First-principles data

We ran HSE on O at the C site with added H near the interface between SiO$_2$ and 4H-SiC(11-20) (2.5 Å deep in the 4H-SiC, measured from interface 1) (remark: one site in one model) and found that its total spin magnetization in charge state +1 is 0.00 μB.